According to WC, Ca3SnF2 [Cmcm] has a lowest ω_opt(Γ) (< 0 if imaginary) of 46.45 cm^-1.